DFT results

the electron-induced loss of a singly charged bromine cation from gas-phase InBrI leaving neutral InI and 2 free electrons was studied in r²SCAN-D4//ωB97X-D3(BJ) (remark: not checked against measurements), where its thermochemical threshold E_th(0 K) equals 13.58 eV.
the ionizing electron–Mo(CO)2(PH3) collision in the gas phase that yields the Mo(CO)(PH3) cation, a neutral CO fragment and 2 free electrons was studied in PBE0-D3(BJ)//ωB97X-D3(BJ) (remark: not checked against measurements), where its thermochemical threshold E_th(0 K) equals 8.57 eV.
the gas-phase dissociative ionization e⁻ + Zr(OtBu) → Zr + OtBu⁺ (rearranged) + 2 e⁻ was studied in B2GP-PLYP-D3(BJ)//ωB97X-D3(BJ) (remark: not checked against measurements; spin-contaminated; an atom's spin-orbit lowering may be too small), where its thermochemical threshold E_th(0 K) equals 10.82 eV.
Within ωB97M-V//ωB97X-D3(BJ), the loss of Cl⁻ from BCl(OH)2 on gas-phase electron attachment to leave neutral B(OH)2 (remark: not checked against measurements) is found to have a thermochemical threshold E_th(0 K) of 1.71 eV.